{"compound": "CaSnO3", "space_group": "Pnma", "system": "ion: O, by: vacancy, directions: 1", "method": "a search for hops corrected in HSE06 (with a learned potential, which alone relaxed some or all structures)", "remark": "here with no correction for the supercell's size", "E_m(V_O) along the lowest-barrier path (HSE06) [eV]": 0.68}
{"compound": "ilmenite-type manganese metastannate", "space_group": "No. 148", "system": "ion: O, by: vacancy, directions: 1", "method": "a search for hops corrected in HSE06 (with a learned potential, which alone relaxed some or all structures)", "remark": "here with no correction for the supercell's size", "E_m(V_O) along the lowest-barrier path (HSE06) [eV]": 1.08}
{"compound": "cubic strontium titanium oxide", "system": "ion: O, by: vacancy, directions: 1", "method": "HSE06 (on a learned potential's structures, which DFT didn't relax again where its forces were small, with any size correction from that potential's own relaxations, and in HSE06's lattice)", "E_m(V_O) along the lowest-barrier path (HSE06) [eV]": 0.44}
{"compound": "Al2SnO5", "space_group": "Cmcm", "method": "HSE06 (on a learned potential's structures, which DFT didn't relax again where its forces were small, with any size correction from that potential's own relaxations, and in HSE06's lattice)", "remark": "here with no correction for the supercell's size", "E_m(V_O) along the lowest-barrier path (HSE06) [eV]": 0.35}
{"compound": "Ca2BiCrO6", "space_group": "Cmc21", "system": "ion: O, by: vacancy, directions: 1", "method": "a search for hops corrected in HSE06 (with a learned potential, which alone relaxed some or all structures)", "remark": "here with no correction for the supercell's size", "E_m(V_O) along the lowest-barrier path (HSE06) [eV]": 0.55}
{"compound": "orthorhombic BFO", "method": "HSE06 (on a learned potential's structures, which DFT didn't relax again where its forces were small, with any size correction from that potential's own relaxations, and in HSE06's lattice)", "remark": "here with no correction for the supercell's size", "E_m(V_O) along the lowest-barrier path (HSE06) [eV]": 0.40}
{"compound": "NiGeB₂O₆", "space_group": "No. 148", "method": "HSE06 (on a learned potential's structures, which DFT didn't relax again where its forces were small, with any size correction from that potential's own relaxations, and in HSE06's lattice)", "E_m(V_O) along the lowest-barrier path (HSE06) [eV]": 1.48}